Q: What does HSE06 hybrid DFT give for tetragonal zinc aluminum selenide (ZnAl2Se4) [I-42m, tetragonal]?
A: The calculated band gap is 3.08 eV.
In experiments on ZnAl2Se4 (I-4), the band gap is 3.68 eV (single crystal, 10 K, direct, from A exciton series limit, E||c, excitonic reflection spectra).

Q: What does r2SCAN meta-GGA give for tetragonal LiCuSc2Te4 [I-42m, tetragonal]?
A: The calculated band gap is 1.52 eV.

Task: estimate the MGGAC result for Be5Se2Te3 [I-4m2] (at 6 GPa).
Answer: calculated band gap 2.63 eV

Q: What does r2SCAN meta-GGA give for Y2HfP3 [P-3m1]?
A: The calculated band gap is 0.00 eV.